Crystal  System  Theory  Remark  Result
C–H scission step C5H5(a) → cyclo[CCHCHCHCH](a) + H(a) on the HfN(100) slab with Hf/N termination  -  harmonic transition-state theory on r2SCAN+rVV10//rev-vdW-DF2  the same calculation in rev-vdW-DF2 missed its lab check on barriers; the program warned about an electronic state  log10 of the forward rate constant in s⁻¹ (200 °C) -2.3; log10 of the forward rate constant in s⁻¹ (300 °C) 0.2; log10 of the forward rate constant in s⁻¹ (400 °C) 2.0; log10 of the backward rate constant in s⁻¹ (300 °C, per site at unit coverages) 0.0
gaseous NiPr  name: isopropylnitrene  B2GP-PLYP-D3(BJ)//ωB97X-D3(BJ)  not checked against measurements  vertical ionization energy 10.30 eV; adiabatic ionization energy (the cation is rearranged) 6.39 eV; vertical electron affinity 0.07 eV; anion vertical detachment energy 0.29 eV